Computed values

compound & symmetry & case & theory & remark & result \\
\hline
monoclinic zirconium dioxide & P2₁/c & sulfur at the oxygen position, charge +3, spin 1/2, on the O site with 3 Zr at a mean 2.09 Å, about C1 symmetry, nucleus: Zr with 7 O at 2.02 to 2.38 Å, 3.46 Å from the atom with the most spin & DFT-HSE06 & this charge is never the stable one; the isotropic part is numerically unsure by about 3 MHz; the isotropic part lacks core polarization & zirconium-91 principal hyperfine coupling (smallest in magnitude) -3.82 MHz; ⁹¹Zr principal hyperfine coupling constant of intermediate magnitude -4.33 MHz; largest-magnitude principal value of the ⁹¹Zr hyperfine tensor -9.39 MHz \\
the aqueous cleavage of the Si-Si bond of SiH2-Si on an edge of a ten-atom cage cut from silicon and capped with H, as on a (100) face (a cluster model of silicon) by water (helped by NH3) & - & 3 further explicit waters, etchant at 1 mol/L, direct path with no adduct & PBE0-D3(BJ)/SMD//B3LYP-D4 & this method missed its lab check & reactant-complex free energy at 25 °C, referenced to the free reactants 25.1 kJ/mol; first-step activation free energy measured from the separated reactants (Si–O formation with Si–Si scission and H transfer, 25 °C) 70.5 kJ/mol; ΔG(INT) relative to isolated reactants (bond cleaved, new group on central atom, T = 25 °C) 57.1 kJ/mol; free energy of the hydrogen-transfer transition state TS2 with respect to the isolated reactants at 25 °C 63.2 kJ/mol; Gibbs energy ΔG of the post-reactive complex relative to the reactants at infinite separation (25 °C) -11.4 kJ/mol \\
reaction Ir(EtCp)(CO)2* + O* → Ir(CO)2* + cyclo[C(CH2CH3)(O)CHCHCHCH]* on Ir(111) precovered with 7.4 O per nm² & - & surface cell area 1.61 nm² & harmonic transition-state theory on r2SCAN+rVV10//rev-vdW-DF2 & the same calculation in rev-vdW-DF2 missed its lab check on clean surfaces' barriers; the barrier may be too low, as DFT didn't follow the whole path; DFT didn't follow the whole path; may be too fast, as any rise to the separated fragments isn't counted & 200 °C forward rate constant per site at unit coverages, log10(k/s⁻¹) -2.8; 300 °C forward rate constant per site at unit coverages, log10(k/s⁻¹) 0.0; 400 °C forward rate constant per site at unit coverages, log10(k/s⁻¹) 2.0 \\
SiO₂(101) (α-cristobalite, 4.9 single silanols/nm²) & - & reaction Si-O-H* + SiH3(NiPr2) → Si-O-SiH3* + HNiPr2 (next cycle's ligand exchange; following O-H* + SiCl4 → O-SiCl3* + HCl and then O-SiCl3* + H2O → O-SiCl2(OH)* + HCl and then O-SiCl2(OH)* + H2O → O-SiCl(OH)2* + HCl and then O-SiCl(OH)2* + H2O → O-Si(OH)3* + HCl; the grafted Si is bonded to one O of the surface), 1.63 nm² supercell & r2SCAN+rVV10 & the saddle covers only part of the step & out-of-plane dipole moment change per cell from the starting surface to the transition state (outward positive) 0.60 e Å \\
W_Sc at the Σ11 (113)[11̄0] symmetric tilt boundary in L1_2-ordered Al₃Sc & - & one solute per 1.11 nm² of GB, occupying the Sc site that is most compressed & DFT-r2SCAN & not checked against measurements & ΔE_seg from a substitutional site in bulk Al₃Sc (negative = attractive) -0.26 eV \\
polar o-HfO₂ co-doped on the cation sublattice with Mg (3.12%) and Mo (3.12%) & - & zero pressure, one Hf₃₀MgMoO₆₄ SQS & DFT-r2SCAN & not checked against measurements & bulk modulus (Voigt–Reuss–Hill average) 199 GPa; arithmetic mean of the Voigt and Reuss shear moduli 110 GPa \\
molecular O₂ interstitial defect in amorphous GaZnO (Ga/Zn = 5/1) & - & mean across sites adjacent to voids & HSE06 + transition-state theory with r2SCAN prefactors & a learned potential made the glass; not checked against measurements; it may sooner change its charge at most sites; a lower hop is often missed; one hop doesn't show how mobile it is & common logarithm of the O₂ jump rate over the lowest barrier, per second, 100 °C, charge state 0 -12.4; common logarithm of the O₂ jump rate over the lowest barrier, per second, 250 °C, charge state 0 -5.3; common logarithm of the O₂ jump rate over the lowest barrier, per second, 400 °C, charge state 0 -1.4 \\
polar Pca2₁ Hf₀.₅Zr₀.₅O₂ containing Mg on 6.25% of cation sites together with compensating O-site vacancies on 3.12% of O sites & - & (001) film, ε_xx = ε_yy = +2%, single SQS cell (Hf₁₅Zr₁₅Mg₂O₆₂) & r2SCAN+rVV10 & - & mean bond distance of Mg to its bonded neighbours 2.084 Å \\
transition state for the gas-phase protolysis reaction HfCl₄ + CH₃CH₂OH → Hf(CH₃CH₂O)Cl₃ + HCl & - & singlet pathway & ωB97X-D3(BJ) & - & r_H–Cl (forming bond) 1.40 Å; Mayer bond order (MBO) of the H–Cl bond being formed 0.72 \\
Ta₄N₅ & I4/m & diffusion of interstitial iridium & DFT-r2SCAN & - & QTAIM (Bader) net atomic charge of Ir at the saddle point -0.16 e; Ir magnetic moment at the saddle point 0 Bohr magnetons; relaxation volume at the saddle point 22.1 Å3; shortest Ir–N separation in the transition-state geometry 1.92 Å; shortest Ir–Ta separation in the transition-state geometry 2.43 Å \\
zinc-blende gallium(III) arsenide & - & pair made of arsenic on the gallium site and boron at the gallium position, charge +1, spin 1/2, about Cs symmetry, nucleus: Ga with 4 As at 2.45 to 2.46 Å, 10.52 Å from the atom with the most spin & DD-PBE0 on HSE06 geometries & - & spin-up minus spin-down electron count in the atom's Voronoi cell 0.010 electrons \\
adsorbate-free Rh(111) & - & Cl atom (bonded to W, and to Rh of the surface; one of 2 alike) of intact adsorbed WCl5, θ = 1.01 nm⁻² & r2SCAN ΔSCF on r2SCAN+rVV10 geometries & its lab check passed, but had no case like this; includes a rearrangement of the slab; may be in another magnetic state; at best metastable, as a reacted form is lower & Cl 2p3/2 binding energy (referenced to the Fermi level, calibrated to one measured line) 198.40 eV \\
superlattice of alternating (110) layers of perovskite BaTiO₃ and BaSnO₃ & - & P4mm phase, stress-free 1/1 cation-layer sequence, a ≤ b along the pseudocubic axes & DFT-PBEsol & the same calculation in r2SCAN+rVV10 missed its lab check & soft-mode frequency (E ∥ a) 97 1/cm; frequency of the b-polarised soft phonon 97 1/cm; soft phonon frequency for polarization along c 133 1/cm; soft-mode share of the a-axis lattice permittivity 0.20; soft-mode share of the b-axis lattice permittivity 0.20; ratio of the soft-mode dielectric strength to the ionic permittivity along c 0.34 \\
zirconium disilicide & Cmcm & vacancy-mediated sodium diffusion, replacing Si, paired with a vacancy on the Si sublattice, axis lengths c < a < b & DFT-r2SCAN & not checked against measurements & solute–vacancy binding energy (positive = attractive) -0.13 eV \\
Ru(C2H5)Cp(CO)2* → Ru(CH3CH)Cp(CO)2* + H* on Ru(101̄5) precovered with 8.9 NH per nm² & - & surface cell area 1.69 nm² & optB88-vdW//rev-vdW-DF2 & the same calculation in rev-vdW-DF2 missed its lab check on clean surfaces' barriers & reaction barrier measured from the adsorbed reactant 0.28 eV; E_a,app (from the gas-phase reactant) -1.27 eV \\
dissociation of CH₃I* into CH₃* and I* on the Si-terminated HfSi(210) surface (lattice parameters b < c < a) & - & - & rev-vdW-DF2 & not checked against measurements & Δ_rE for separately adsorbed species -0.99 eV \\
the aqueous equilibrium [RuO(OH)4] + C2H5NO2 ⇌ [RuO3(C2H5NO2)(H2O)] + H2O & - & ligand, in any protonation state: glycinate & ωB97M-V/SMD//B3LYP-D4 with no outer waters & not checked against measurements, and ωB97M-V/SMD's mean absolute error on binding constants is 9.3 log units & log10 equilibrium constant (25 °C) -0.3; ΔG°_rxn(25 °C) 1.4 kJ/mol \\
silicon & Fd3̄m & Au interstitial at an extrinsic (111) SF, charge state +1, relative to its most stable bulk site & r2SCAN (VASP) & not checked against measurements & site energy ΔE for 4-fold Si coordination, 12.9 Å from the central plane of the planar defect 0.175 eV; site energy ΔE for 10-fold Si coordination, 15.4 Å from the central plane of the planar defect 0.176 eV \\
niobium phosphide & I4₁md & suspended (112)-oriented film, 1.09 nm in thickness,, asymmetric slab of 10 atomic layers, ordered O adlayer of 3.4 atoms/nm² on the Nb-terminated top surface, T = 300 K, transport along [111̄] & DFT-r2SCAN & not checked against measurements & ballistic conductance per width G/W at -0.2 eV relative to the Fermi level 1.97 G₀/nm; ballistic conductance per width G/W at -0.1 eV relative to the Fermi level 2.20 G₀/nm; ballistic conductance per width G/W at +0.1 eV relative to the Fermi level 1.94 G₀/nm; ballistic conductance per width G/W at +0.2 eV relative to the Fermi level 2.63 G₀/nm \\
otherwise clean 2×1 surface of fully strained Si₀.₅Ge₀.₅(001) on Si, in-plane strain −2.0% & - & reaction SiHCl* → SiCl* + H* (decomposition of an adsorbed fragment; the group's H moves to a surface Si atom that is two bonds from its site) bridging the two atoms of one dimer (Si and Si), 2.36 nm² surface cell & HSE06-D3(BJ)//r2SCAN+rVV10 & r2SCAN+rVV10 missed its lab check on barriers; one random arrangement of the alloy & E_a 1.36 eV; activation energy of the reverse reaction 1.13 eV \\
Ge(111) whose top-layer Ge atoms each carry one H & - & etch step (*Ge)GeH2Cl + H(g) → *Ge• + GeH3Cl(g) (H• breaking the last Ge-Ge back bond), 1.25 nm² surface cell & transition-state theory on HSE06-D3(BJ)//r2SCAN+rVV10 with a CCSD(T) cluster correction & this method missed its lab check on barriers; semilocal DFT tends to lower or remove radicals' barriers & log10 of the rate in s⁻¹ at which a free site reacts over the barrier with the gas at 1 Torr, 25 °C -0.1; log10 of the rate in s⁻¹ at which a free site reacts over the barrier with the gas at 1 Torr, 250 °C 2.2; log10 of the rate in s⁻¹ at which a free site reacts over the barrier with the gas at 1 Torr, 600 °C 3.4 \\
bare La₂O₃(0001) in its hexagonal polymorph & - & ordered monolayer of the alcohol C4H10O (R-OH → RO* + H*, R = butyl, H* on a surface anion), molecular coverage 3.74 nm⁻², 2 per periodic cell & optB88-vdW on rev-vdW-DF2 geometries & not checked against measurements; includes a rearrangement of the surface & monolayer formation energy per molecule from the uncoated substrate and the vapor (negative values favorable) -1.61 eV \\
orthorhombic PZO & - & gallium at the zirconium position & DFT-r2SCAN & this charge state isn't settled & minimum Ga–O interatomic distance in charge state +1 1.92 Å; off-center distance of the Ga dopant, charge state +1 0.16 Å; minimum Ga–O interatomic distance in charge state -1 1.97 Å; off-center distance of the Ga dopant, charge state -1 0.04 Å \\
hydroxylated α-Al2O3(0001), with 15.3 bridging OH per nm² & - & reaction O-H* + Fe(iPr-amd)2 → O-Fe(iPr-amd)* + HiPr-amd (first ligand exchange; iPr-amd = N,N'-diisopropylacetamidinato), 1.37 nm² cell & HSE06-D3(BJ)//r2SCAN+rVV10 & r2SCAN+rVV10 missed its lab check on barriers; crowded by its periodic images & barrier height referenced to the adsorbed state 0.34 eV; TS energy vs. separated reactants -1.18 eV; reverse activation energy from the adsorbed products 0.41 eV \\
h-boron nitride & - & pair made of aluminum at the boron position and boron on the nitrogen site, at the measured lattice, charge +1, spin 1/2, about Cs symmetry, nucleus: N with 3 B at 1.45 Å, 3.15 Å from the atom with the most spin, mean of 2 alike & r2SCAN on HSE06 geometries & - & ¹⁴N quadrupole coupling constant e²qQ/h 0.04 MHz; spin-up minus spin-down electron count in the atom's Voronoi cell 0.022 electrons \\
OH-terminated amorphous InGaZnO₄ (6.9 OH nm⁻²) & - & band of the O-H stretch of OH bonded to Ga and In (one mode per cell) at the reacting site before the step O-HfCl3* + H2O → O-HfCl2(OH)* + HCl (earlier: HfCl4 binds at O-H and loses Cl as HCl), cell area 1.2 nm² & DFT-PBEsol & not checked against measurements; one small patch, and a learned potential made the glass; other bonds also changed, which the equation doesn't show & infrared intensity per cell for polarization perpendicular to the surface 9.8 km/mol \\
molybdenum phosphide & P6̄m2 & mode I cleavage on (112̄0), WC prototype, cleavage across a 1.62 Å interplanar gap, each surface terminated by both Mo and P & DFT-r2SCAN & r2SCAN probably overstates the clean faces' magnetism & energy per unit area to pull the two half-crystals rigidly apart by 1.4 Å 4.330 J m-2; energy per unit area to pull the two half-crystals rigidly apart by 1.9 Å 4.978 J m-2; energy per unit area to pull the two half-crystals rigidly apart by 2.6 Å 5.388 J m-2; energy per unit area to pull the two half-crystals rigidly apart by 3.6 Å 5.591 J m-2; unrelaxed W_sep at large separation 5.664 J m-2 \\
a shorted capacitor of wurtzite Al0.75Y0.25N (0001) between Ni(111) electrodes & - & 8 cation planes thick, ordered alloy with zigzag chains of the rarer cation, fcc Ni strained to fit the film, abrupt single-domain model, planes counted from the interface that the polarization points away from & r2SCAN+rVV10 & not checked against measurements & layer-projected DOS at the Fermi energy, cation layer 1 0.021 per eV per cation; layer-projected DOS at the Fermi energy, cation layer 2 0.0028 per eV per cation; layer-projected DOS at the Fermi energy, cation layer 3 0.00027 per eV per cation; layer-projected DOS at the Fermi energy, cation layer 4 7.4e-05 per eV per cation; layer-projected DOS at the Fermi energy, cation layer 5 0.00016 per eV per cation; layer-projected DOS at the Fermi energy, cation layer 6 0.00087 per eV per cation \\
adsorbed manganese cluster of 3 atoms on clean InP(110) & - & before reaction with the surface & DFT-PBEsol & the same calculation in r2SCAN+rVV10 missed its lab check; an atom lies within the surface; rests on an intact structure that is metastable against reacting with the surface; the flat form isn't level & heaped or upright form energy, taken relative to the flat-lying form 0.06 eV \\
SiCl adsorbed on Si-terminated Mo3Si(110) precovered with 8.9 C per nm² & - & 1.35 nm² cell & r2SCAN+rVV10//rev-vdW-DF2 & the same calculation in rev-vdW-DF2 missed its lab check on clean surfaces; the surface itself rearranges; the layer rearranges into a higher form than its reference, and a lower one may exist; may include a further rebuilding of the surface; the clean surface was searched harder than the layer & weakening of adsorption relative to the clean surface (positive if weaker) 0.70 eV \\
amorphous In-Ga oxide (In:Ga = 1:1) & - & O atom (bonded to 3 In and 1 Ga; 3.62 Å from the defect) at an O vacancy (charge 0; the missing O was bonded to 2 In and 2 Ga; nearest metals Ga at 1.3 Å, In at 1.9 Å, In at 2.2 Å, Ga at 2.6 Å and Ga at 3.6 Å) & DFT-r2SCAN & such values missed their lab check; a learned potential made the glass & ¹⁷O quadrupolar coupling constant C_Q -3.97 MHz; asymmetry parameter η of the electric field gradient tensor 0.42 \\
interstitial O near the interface of orthorhombic Hf0.5Zr0.5O2(100) on amorphous Al2O3 & - & 0.6 Å into the orthorhombic Hf0.5Zr0.5O2 from interface 1, bonded to 1 Hf + 1 O + 1 Zr at charge 0, bonded to 2 Al + 1 Hf + 1 Zr at charge -2, Fermi level at the VBM of orthorhombic Hf0.5Zr0.5O2, against O2 molecules & HISS & one site in one model; not checked against measurements & E_f (q = 0) 1.01 eV \\